(010) monoclinic AlGaSe$_{3}$ surface (space group Cc, no. 9), thickness t = 6.8 Å by PET-OMat-S (machine-learned potential) => surface energy 0.09 J/m2